1. La2NiCuC in P4/mmm: PET-OMat-S (machine-learned potential) bulk modulus 86 GPa
2. AgHf2Ti in P4/mmm: HSE06 bulk modulus 112 GPa